| Compound | Method | Remark | Result |
|---|---|---|---|
| surface step Ir(CH₂CHCH₂)* + O* → Ir(CH₂CHCH)* + OH* on the (111) face of iridium | harmonic transition-state theory on r2SCAN+rVV10//rev-vdW-DF2 | the same calculation in rev-vdW-DF2 missed its lab check on barriers | log10 of the forward rate constant in s⁻¹ (200 °C, per site at unit coverages) -1.9; log10 of the forward rate constant in s⁻¹ (300 °C, per site at unit coverages) 0.5; log10 of the forward rate constant in s⁻¹ (400 °C, per site at unit coverages) 2.3; log10 of the backward rate constant in s⁻¹ (300 °C, per site at unit coverages) 5.3 |
| CNH₂* dissociation to CNH* + H* at the (111) surface of rhodium | harmonic transition-state theory on r2SCAN+rVV10//rev-vdW-DF2 | the same calculation in rev-vdW-DF2 missed its lab check on barriers; the slab's lower magnetic state isn't used | log10 of the forward rate constant in s⁻¹ (200 °C) -0.6; log10 of the forward rate constant in s⁻¹ (300 °C) 1.7; log10 of the forward rate constant in s⁻¹ (400 °C) 3.2; log10 of the backward rate constant in s⁻¹ (300 °C, per site at unit coverages) 3.2 |
| the reaction Rh(CH2CHCH2)(CO)2* → Rh(CH2CHCH2)(CO)* + CO* on Al/Rh-terminated RhAl(110) | harmonic transition-state theory on optB88-vdW//rev-vdW-DF2 | the same calculation in rev-vdW-DF2 missed its lab check on barriers | log10 of the forward rate constant in s⁻¹ (200 °C) 10.2; log10 of the forward rate constant in s⁻¹ (300 °C) 10.7; log10 of the forward rate constant in s⁻¹ (400 °C) 11.1; log10 of the backward rate constant in s⁻¹ (300 °C, per site at unit coverages) 6.2; log10 of the reaction probability per collision from the gas (300 °C) 0.0 |
| CH₃C(O)₂N* dissociation to CH₃C(O)O* + N* at the (111) surface of copper | harmonic transition-state theory on optB88-vdW//rev-vdW-DF2 | the same calculation in rev-vdW-DF2 missed its lab check on barriers | log10 of the forward rate constant in s⁻¹ (200 °C) 10.5; log10 of the forward rate constant in s⁻¹ (300 °C) 11.0; log10 of the forward rate constant in s⁻¹ (400 °C) 11.4; log10 of the backward rate constant in s⁻¹ (300 °C, per site at unit coverages) 1.7 |
| loss of one N atom from adsorbed CH₃N to the Co/Si-terminated CoSi₂(110) surface, leaving CH₃* and N* | harmonic transition-state theory on optB88-vdW//rev-vdW-DF2 | the same calculation in rev-vdW-DF2 missed its lab check on barriers | log10 of the forward rate constant in s⁻¹ (200 °C) -10.3; log10 of the forward rate constant in s⁻¹ (300 °C) -6.2; log10 of the forward rate constant in s⁻¹ (400 °C) -3.4; log10 of the backward rate constant in s⁻¹ (300 °C, per site at unit coverages) -2.1 |
| surface reaction Mo(NH₃)F₆(ads) → Mo(NH₂)F₆(ads) + H(ads) on the Mo/N-terminated (001) plane of β-Mo₂N | harmonic transition-state theory on RPBE//rev-vdW-DF2 | the barrier may be too low, as DFT didn't follow the whole path | log10 of the forward rate constant in s⁻¹ (200 °C) -9.2; log10 of the forward rate constant in s⁻¹ (300 °C) -5.7; log10 of the forward rate constant in s⁻¹ (400 °C) -3.2; log10 of the backward rate constant in s⁻¹ (300 °C, per site at unit coverages) -2.4 |
| surface step (CH₃)₃CN* + O* → CH₃C(CH₂)(CH₃)N* + OH* on the (111) face of molybdenum | harmonic transition-state theory on RPBE//rev-vdW-DF2 | - | log10 of the forward rate constant in s⁻¹ (200 °C, per site at unit coverages) 3.1; log10 of the forward rate constant in s⁻¹ (300 °C, per site at unit coverages) 4.7; log10 of the forward rate constant in s⁻¹ (400 °C, per site at unit coverages) 5.8; log10 of the backward rate constant in s⁻¹ (300 °C, per site at unit coverages) 7.6 |
| HCl_ad → Cl_ad + H_ad on MoSi₂(101̄1) (hexagonal, Si termination) | harmonic transition-state theory on RPBE//rev-vdW-DF2 | - | log10 of the forward rate constant in s⁻¹ (200 °C) 8.6; log10 of the forward rate constant in s⁻¹ (300 °C) 9.1; log10 of the forward rate constant in s⁻¹ (400 °C) 9.5; log10 of the backward rate constant in s⁻¹ (300 °C, per site at unit coverages) 0.8; log10 of the reaction probability per collision from the gas (300 °C) -5.2 |
| transfer of CH₂CCH₂ from adsorbed Ru(CH₂CCH₂) to the Ru(0001) surface, leaving a Ru adatom | harmonic transition-state theory on RPBE//rev-vdW-DF2 | - | log10 of the forward rate constant in s⁻¹ (200 °C) 10.7; log10 of the forward rate constant in s⁻¹ (300 °C) 11.2; log10 of the forward rate constant in s⁻¹ (400 °C) 11.5; log10 of the backward rate constant in s⁻¹ (300 °C, per site at unit coverages) 10.1 |
| SiBr₂* dissociation into SiBr* and Br* on the Si-terminated C49-TiSi₂(021) surface (a < c < b) | harmonic transition-state theory on r2SCAN+rVV10//rev-vdW-DF2 | the same calculation in rev-vdW-DF2 missed its lab check on barriers; the surface itself rearranges | log10 of the forward rate constant in s⁻¹ (200 °C) 8.7; log10 of the forward rate constant in s⁻¹ (300 °C) 9.4; log10 of the forward rate constant in s⁻¹ (400 °C) 9.9; log10 of the backward rate constant in s⁻¹ (300 °C, per site at unit coverages) 2.0; log10 of the reaction probability per collision from the gas (300 °C) 0.0 |
| reaction W(CH3NCH2)(N(CH3)2)* → W(N(CH3)2)* + CH3NCH2* on Si-terminated tetragonal WSi2(112) | harmonic transition-state theory on optB88-vdW//rev-vdW-DF2 | the same calculation in rev-vdW-DF2 missed its lab check on barriers; a much lower path may exist; an earlier saddle may be higher | log10 of the forward rate constant in s⁻¹ (200 °C) 1.9; log10 of the forward rate constant in s⁻¹ (300 °C) 4.1; log10 of the forward rate constant in s⁻¹ (400 °C) 5.6 |
| CH₃OH(ads) → CH₃(ads) + OH(ads) on TaSi₂(101̄2) with Si termination | harmonic transition-state theory on optB88-vdW//rev-vdW-DF2 | the same calculation in rev-vdW-DF2 missed its lab check on barriers; a structure isn't fully relaxed; a lower path, on which other bonds change too, may exist | log10 of the forward rate constant in s⁻¹ (200 °C) 3.5; log10 of the forward rate constant in s⁻¹ (300 °C) 5.3; log10 of the forward rate constant in s⁻¹ (400 °C) 6.6; log10 of the backward rate constant in s⁻¹ (300 °C, per site at unit coverages) -9.1; log10 of the reaction probability per collision from the gas (300 °C) -6.1 |